Computed values

We ran r²SCAN on SnLi2O3 in No. 12 and found that its calculated energy band gap is 4.12 eV.